DFT results

formula, symmetry, theory, remark, magnetic moment [μB/atom]
BaCaSn, F-43m, r²SCAN, -, 0.0
K₄Na₅Li₃Bi₄, P-43m, GGA-PBE, -, 0.0
Sr2NiH2O2, Fmmm, r²SCAN, -, 0.0
Si₅H₈Cl₄, I-4, r²SCAN+D4, -, 0.0
TlNiCo₃O₈, C2/m, r²SCAN+U, -, 0.0
PdAsS, P213, GGA-PBE, -, 0.0
ScMnP, Pnma, r²SCAN, -, 1.0
KBa2GdSe4, I4/mmm, r²SCAN+rVV10, -, 0.0
Ti3Pt4Ge4, P-43m, r²SCAN, the magnetic order is undecided, 0.1
K₂Te₇, R-3c, r²SCAN+rVV10, -, 0.0
Ac2NiO4, P4/nmm, r²SCAN+U+rVV10, -, 0.0
Co₂GaAl, P4/mmm, r²SCAN, -, 0.0
BeCN₂, P-4m2, r²SCAN, -, 0.0
Na₅Cu₂Ni₃O₁₀, P-1, r²SCAN+U, the magnetic order is undecided, 0.0
MoB, I4₁/amd, r²SCAN, -, 0.0
SbAs₂, P-3m1, r²SCAN, -, 0.0